Calculated properties

Q: What does scalar-relativistic PBE0 give for the Na–Sr pair (neutral atoms, isolated) (lowest electronic state found, head-on collision, by centre-of-mass energy) (remark: not checked against measurements)?
A: The distance of closest approach r0 at E = 1000 eV is 0.4772 Å and the distance of closest approach r0 at E = 3000 eV is 0.3111 Å.

Q: What does scalar-relativistic MP2 give for the K–Pb pair (neutral atoms, isolated) (lowest electronic state found, head-on collision, by centre-of-mass energy) (remark: not checked against measurements; lacks spin-orbit coupling, which matters here)?
A: The distance of closest approach r0 at E = 1 eV is 2.348 Å, the distance of closest approach r0 at E = 3 eV is 2.153 Å, the distance of closest approach r0 at E = 10 eV is 1.822 Å, the distance of closest approach r0 at E = 30 eV is 1.503 Å and the distance of closest approach r0 at E = 100 eV is 1.167 Å.

Task: estimate the scalar-relativistic r2SCAN result for the B–Na pair (neutral atoms, isolated) (lowest electronic state found, head-on collision, by centre-of-mass energy) (remark: not checked against measurements).
Answer: distance of closest approach r0 at E = 1000 eV 0.2343 Å and distance of closest approach r0 at E = 3000 eV 0.1267 Å

Task: estimate the scalar-relativistic r2SCAN result for the He–Ga pair (neutral atoms, isolated) (lowest electronic state found, head-on collision, by centre-of-mass energy) (remark: not checked against measurements).
Answer: distance of closest approach r0 at E = 1000 eV 0.2272 Å and distance of closest approach r0 at E = 3000 eV 0.128 Å

Task: estimate the scalar-relativistic MP2 result for an isolated pair of neutral Ag and Bi atoms (lowest electronic state found, head-on collision, by centre-of-mass energy) (remark: not checked against measurements).
Answer: distance of closest approach r0 at E = 300 eV 1.025 Å and distance of closest approach r0 at E = 1000 eV 0.768 Å

Q: What does scalar-relativistic PBE0 give for the Ge–In pair (neutral atoms, isolated) (lowest electronic state found, head-on collision, by centre-of-mass energy) (remark: not checked against measurements; the basis may hold a barely bound electron too tightly)?
A: The distance of closest approach r0 at E = 3000 eV is 0.4606 Å.

Task: estimate the scalar-relativistic CCSD(T) result for an isolated pair of neutral O and Sn atoms (lowest electronic state found, head-on collision, by centre-of-mass energy) (remark: not checked against measurements).
Answer: distance of closest approach r0 at E = 1000 eV 0.4675 Å and distance of closest approach r0 at E = 3000 eV 0.3015 Å

Task: estimate the scalar-relativistic r2SCAN result for the Ca–Hf pair (neutral atoms, isolated) (lowest electronic state found, head-on collision, by centre-of-mass energy) (remark: not checked against measurements).
Answer: distance of closest approach r0 at E = 300 eV 0.837 Å, distance of closest approach r0 at E = 1000 eV 0.605 Å and distance of closest approach r0 at E = 3000 eV 0.4313 Å

Q: What does scalar-relativistic PBE0 give for the N–Y pair (neutral atoms, isolated) (lowest electronic state found, head-on collision, by centre-of-mass energy) (remark: not checked against measurements)?
A: The distance of closest approach r0 at E = 1 eV is 1.358 Å, the distance of closest approach r0 at E = 3 eV is 1.308 Å, the distance of closest approach r0 at E = 10 eV is 1.194 Å, the distance of closest approach r0 at E = 30 eV is 1.036 Å, the distance of closest approach r0 at E = 100 eV is 0.830 Å and the distance of closest approach r0 at E = 300 eV is 0.625 Å.

Task: estimate the scalar-relativistic CCSD(T) result for an isolated pair of neutral S and W atoms (lowest electronic state found, head-on collision, by centre-of-mass energy) (remark: not checked against measurements; lacks spin-orbit coupling, which matters here; less sure, as one determinant describes the pair poorly).
Answer: distance of closest approach r0 at E = 1 eV 1.639 Å

Task: estimate the scalar-relativistic ωB97M-V result for the Na–Xe pair (neutral atoms, isolated) (lowest electronic state found, head-on collision, by centre-of-mass energy) (remark: not checked against measurements).
Answer: distance of closest approach r0 at E = 1 eV 2.468 Å, distance of closest approach r0 at E = 3 eV 2.107 Å, distance of closest approach r0 at E = 10 eV 1.726 Å, distance of closest approach r0 at E = 30 eV 1.368 Å, distance of closest approach r0 at E = 100 eV 1.019 Å and distance of closest approach r0 at E = 300 eV 0.773 Å

Task: estimate the scalar-relativistic MP2 result for the Si–Cu pair (neutral atoms, isolated) (lowest electronic state found, head-on collision, by centre-of-mass energy) (remark: not checked against measurements).
Answer: distance of closest approach r0 at E = 1 eV 1.612 Å, distance of closest approach r0 at E = 3 eV 1.525 Å, distance of closest approach r0 at E = 10 eV 1.346 Å, distance of closest approach r0 at E = 30 eV 1.123 Å, distance of closest approach r0 at E = 100 eV 0.880 Å and distance of closest approach r0 at E = 300 eV 0.680 Å

Task: estimate the scalar-relativistic ωB97M-V result for the Ne–Cr pair (neutral atoms, isolated) (lowest electronic state found, head-on collision, by centre-of-mass energy) (remark: not checked against measurements).
Answer: distance of closest approach r0 at E = 1000 eV 0.402 Å and distance of closest approach r0 at E = 3000 eV 0.2507 Å

Task: estimate the scalar-relativistic LDA result for the V–Hg pair (neutral atoms, isolated) (lowest electronic state found, head-on collision, by centre-of-mass energy) (remark: not checked against measurements).
Answer: distance of closest approach r0 at E = 1000 eV 0.647 Å and distance of closest approach r0 at E = 3000 eV 0.4632 Å

Task: estimate the scalar-relativistic MP2 result for the Si–Sr pair (neutral atoms, isolated) (lowest electronic state found, head-on collision, by centre-of-mass energy) (remark: not checked against measurements).
Answer: distance of closest approach r0 at E = 1000 eV 0.515 Å and distance of closest approach r0 at E = 3000 eV 0.3378 Å

Q: What does scalar-relativistic LDA give for the H–Mg pair (neutral atoms, isolated) (lowest electronic state found, head-on collision, by centre-of-mass energy) (remark: not checked against measurements)?
A: The distance of closest approach r0 at E = 1000 eV is 0.0998 Å.

Task: estimate the scalar-relativistic MP2 result for the Tc–Tl pair (neutral atoms, isolated) (lowest electronic state found, head-on collision, by centre-of-mass energy) (remark: not checked against measurements; lacks spin-orbit coupling, which matters here).
Answer: distance of closest approach r0 at E = 1 eV 2.195 Å, distance of closest approach r0 at E = 3 eV 2.029 Å, distance of closest approach r0 at E = 10 eV 1.785 Å, distance of closest approach r0 at E = 30 eV 1.538 Å and distance of closest approach r0 at E = 100 eV 1.245 Å

Task: estimate the scalar-relativistic PBE0 result for the Lu–Ir pair (neutral atoms, isolated) (lowest electronic state found, head-on collision, by centre-of-mass energy) (remark: not checked against measurements; lacks spin-orbit coupling, which matters here).
Answer: distance of closest approach r0 at E = 1 eV 1.728 Å, distance of closest approach r0 at E = 3 eV 1.681 Å, distance of closest approach r0 at E = 10 eV 1.571 Å, distance of closest approach r0 at E = 30 eV 1.410 Å and distance of closest approach r0 at E = 100 eV 1.190 Å

Task: estimate the scalar-relativistic MP2 result for the Zr–In pair (neutral atoms, isolated) (lowest electronic state found, head-on collision, by centre-of-mass energy) (remark: not checked against measurements; less sure, as one determinant describes the pair poorly).
Answer: distance of closest approach r0 at E = 10 eV 1.785 Å

Task: estimate the scalar-relativistic PBE0 result for the N–Zn pair (neutral atoms, isolated) (lowest electronic state found, head-on collision, by centre-of-mass energy) (remark: not checked against measurements).
Answer: distance of closest approach r0 at E = 1 eV 1.586 Å, distance of closest approach r0 at E = 3 eV 1.418 Å, distance of closest approach r0 at E = 10 eV 1.213 Å, distance of closest approach r0 at E = 30 eV 0.998 Å, distance of closest approach r0 at E = 100 eV 0.749 Å and distance of closest approach r0 at E = 300 eV 0.551 Å

Q: What does scalar-relativistic LDA give for the Se–Nb pair (neutral atoms, isolated) (lowest electronic state found, head-on collision, by centre-of-mass energy) (remark: not checked against measurements)?
A: The distance of closest approach r0 at E = 1 eV is 1.715 Å, the distance of closest approach r0 at E = 3 eV is 1.669 Å, the distance of closest approach r0 at E = 10 eV is 1.555 Å, the distance of closest approach r0 at E = 30 eV is 1.375 Å, the distance of closest approach r0 at E = 100 eV is 1.115 Å and the distance of closest approach r0 at E = 300 eV is 0.863 Å.

Task: estimate the scalar-relativistic r2SCAN result for an isolated pair of neutral Zn and In atoms (lowest electronic state found, head-on collision, by centre-of-mass energy) (remark: not checked against measurements).
Answer: distance of closest approach r0 at E = 1 eV 2.100 Å, distance of closest approach r0 at E = 3 eV 1.907 Å, distance of closest approach r0 at E = 10 eV 1.641 Å, distance of closest approach r0 at E = 30 eV 1.381 Å, distance of closest approach r0 at E = 100 eV 1.111 Å and distance of closest approach r0 at E = 300 eV 0.873 Å

Task: estimate the scalar-relativistic PBE0 result for the Si–Ag pair (neutral atoms, isolated) (lowest electronic state found, head-on collision, by centre-of-mass energy) (remark: not checked against measurements).
Answer: distance of closest approach r0 at E = 1000 eV 0.535 Å and distance of closest approach r0 at E = 3000 eV 0.3638 Å

Q: What does scalar-relativistic CCSD(T) give for the Fe–Sr pair (neutral atoms, isolated) (lowest electronic state found, head-on collision, by centre-of-mass energy) (remark: not checked against measurements)?
A: The distance of closest approach r0 at E = 1 eV is 2.300 Å, the distance of closest approach r0 at E = 30 eV is 1.267 Å, the distance of closest approach r0 at E = 100 eV is 1.011 Å, the distance of closest approach r0 at E = 300 eV is 0.801 Å and the distance of closest approach r0 at E = 3000 eV is 0.4034 Å.